Si(110), with one H on each top Si atom versus amorphous SiO2 with 4.1 OH per nm², initial uptake of (tert-butyl)phosphine with no inhibitor, precursor at 10 Pa by transition-state theory on r2SCAN+rVV10 (no better than guessing on published processes) (remark: this method missed its lab check on sticking probabilities; first steps on ideal surfaces, not a film's selectivity; one patch of a glass that a learned potential made; the limits are for a further step that takes 1 s or no time; the slab has a lower form; this approach missed its lab check on selectivity; uptake on SiO2 may be too low) => lower limit of log10 of the uptake rate on H-terminated Si(110) over that on SiO2 (400 °C) 2.4, lower limit of log10 of the uptake rate on H-terminated Si(110) over that on SiO2 (500 °C) 2.3, lower limit of log10 of the uptake rate on H-terminated Si(110) over that on SiO2 (600 °C) 2.2, upper limit of log10 of the uptake rate on H-terminated Si(110) over that on SiO2 (400 °C) 6.3, upper limit of log10 of the uptake rate on H-terminated Si(110) over that on SiO2 (500 °C) 5.6, upper limit of log10 of the uptake rate on H-terminated Si(110) over that on SiO2 (600 °C) 5.1